When a neutral In vacancy (4-fold site) in In2GaS4 (space group P3m1) (28-atom cell, from the pure elements) is calculated with DFT (LDA) (remark: doubtful: it includes the strain energy of another functional's geometry), the formation energy is -0.5 eV. When the Li_i^{0} defect in N2 O3 Ti3 (space group Cmcm) (48-atom simulation cell, with respect to the elemental phases) is calculated with DFT-PBEsol, the formation energy is -1.5 eV. When the V_Zr^{0} defect (next to 4 C and 2 N) in C1 N2 Zr3 (space group I4/mmm) (30-atom simulation cell, with respect to the elemental phases) is calculated with PET-OMAD-S (machine-learned potential), the formation energy is 6.1 eV. We ran DFT-PBEsol on a neutral As-on-Sb antisite in In2GaAs2Sb (space group P3m1) (24-atom cell, from the pure elements) and found that its formation energy is -0.4 eV.